DFT results

* Ir2B (space group Pnnm): DFT-r2SCAN bulk modulus 310 GPa
* TlDySe2 (space group R-3m): r²SCAN+rVV10 bulk modulus 47 GPa
* ZrSiSe (space group P4/nmm): DFT-PBEsol bulk modulus 118 GPa; vs experimental value: bulk modulus = 80 GPa (tetragonal P4/nmm, 298 K, Birch-Murnaghan fit, B0' = 16, high-pressure synchrotron XRD)
* Sc2WB3 (space group Cmcm): DFT-r2SCAN bulk modulus 188 GPa
* Cu2NiGe (space group Pmmn): DFT-r2SCAN bulk modulus 167 GPa
* ordered Sn0.1Ge0.1Si0.8 (space group I-4): r²SCAN+rVV10 bulk modulus 88 GPa
* AcNbO4 (space group I-4): r²SCAN+rVV10 bulk modulus 110 GPa
* ordered PtGe0.5Si0.5 (space group Pmc2_1): DFT-r2SCAN bulk modulus 169 GPa
* CsLiBa2La4NF15 (space group Cmmm): r²SCAN+rVV10 bulk modulus 80 GPa
* LiTaAl2 (space group P4/mmm): DFT-r2SCAN bulk modulus 98 GPa
* Lu3C2 (space group C2/m): DFT-r2SCAN bulk modulus 88 GPa
* BaZr6Nb2Sb4S24 (space group P-31m): DFT-r2SCAN bulk modulus 21 GPa